Task: estimate the r²SCAN+rVV10 result for In adatom on a free-standing 1H-MoS₂ monolayer with two neighbouring V_S2 column vacancies, top and bottom S missing in each (initial adsorption site, periodic layer of 77 atoms per supercell).
Answer: absolute HOMO level on the vacuum scale, atom side -5.49 eV and LUMO energy relative to the vacuum level on the atom's side -4.89 eV